orthorhombic AsNi₃Ti₂Zr (Pmmn) was studied in r2SCAN meta-GGA, where its density equals 7.32 g/cc, its formation energy ΔE_cp relative to the most competing phases equals 110 meV/atom, its E_coh per atom equals 5.18 eV per atom and its N(E_F) equals 0.66 per eV per atom.
orthorhombic O₅PdSbY (Pbam) (no spin) was studied in r2SCAN meta-GGA, where its density equals 6.53 g/cc and its E_coh per atom equals 5.08 eV per atom.
Within r2SCAN+rVV10, hexagonal Te₅Ti₄ (P6₃/mmc) is found to have a density of 6.50 g/cc, a formation energy ΔE_cp relative to the most competing phases of 89 meV/atom, an E_coh per atom of 4.35 eV per atom and a N(E_F) of 0.36 per eV per atom.
Within r2SCAN meta-GGA, hexagonal In₅Mn₃O₁₂ (P6̄m2) is found to have a density of 6.42 g/cc, a formation energy ΔE_cp relative to the most competing phases of 35 meV/atom and an E_coh per atom of 4.69 eV per atom.
orthorhombic Ga₂Ge₂Ta (Cmcm) was studied in r2SCAN meta-GGA, where its density equals 8.42 g/cc, its formation energy ΔE_cp relative to the most competing phases equals 75 meV/atom, its E_coh per atom equals 4.36 eV per atom and its N(E_F) equals 0.24 per eV per atom.
tetragonal Cr₃In₂Mn₃ (P4/mmm) was studied in r2SCAN meta-GGA, where its density equals 7.12 g/cc, its formation energy ΔE_cp relative to the most competing phases equals 32 meV/atom, its E_coh per atom equals 3.11 eV per atom and its N(E_F) equals 0.48 per eV per atom.
Within r2SCAN+rVV10, SiSe (C2) is found to have a density of 3.75 g/cc, a formation energy ΔE_cp relative to the most competing phases of 36 meV/atom and an E_coh per atom of 4.10 eV per atom.
Within r2SCAN meta-GGA, monoclinic Ba₃Bi₄RhSc (P2₁/m) is found to have a density of 7.20 g/cc, a formation energy ΔE_cp relative to the most competing phases of 172 meV/atom and an E_coh per atom of 3.58 eV per atom.
Within r2SCAN+rVV10, orthorhombic Mg₂O₄S₂ (P2₁2₁2₁) is found to have a density of 2.82 g/cc, a formation energy ΔE_cp relative to the most competing phases of 85 meV/atom and an E_coh per atom of 4.66 eV per atom.
orthorhombic CrSi₃ (Pmma) was studied in r2SCAN meta-GGA, where its density equals 4.02 g/cc, its formation energy ΔE_cp relative to the most competing phases equals 96 meV/atom, its E_coh per atom equals 4.48 eV per atom and its N(E_F) equals 0.15 per eV per atom.
Within r2SCAN meta-GGA, MoAl4C3 (P63/mmc) is found to have a density of 4.02 g/cc, a formation energy ΔE_cp relative to the most competing phases of 184 meV/atom, an E_coh per atom of 5.41 eV per atom and a N(E_F) of 0.19 per eV per atom.
tetragonal O₂PdTi (I4̄) was studied in r2SCAN+U, where its density equals 6.83 g/cc, its formation energy ΔE_cp relative to the most competing phases equals 411 meV/atom and its N(E_F) equals 0.31 per eV per atom.
Within r2SCAN meta-GGA, rhombohedral F₆RbRu₂ (R3̄m) is found to have a density of 4.74 g/cc, a formation energy ΔE_cp relative to the most competing phases of 120 meV/atom, an E_coh per atom of 4.07 eV per atom and a N(E_F) of 0.16 per eV per atom.
tetragonal RuSiTi₂ (I4/mcm) was studied in r2SCAN meta-GGA, where its density equals 6.16 g/cc, its formation energy ΔE_cp relative to the most competing phases equals 283 meV/atom, its E_coh per atom equals 5.65 eV per atom and its N(E_F) equals 0.68 per eV per atom.
Lu2FeCoC2 (P-4m2) was studied in r2SCAN meta-GGA, where its density equals 9.31 g/cc, its formation energy ΔE_cp relative to the most competing phases equals 61 meV/atom, its E_coh per atom equals 5.90 eV per atom and its N(E_F) equals 0.35 per eV per atom.
hexagonal Ag₃CuHf₂O₆ (P6₃) was studied in r2SCAN meta-GGA, where its density equals 8.04 g/cc and its E_coh per atom equals 5.48 eV per atom.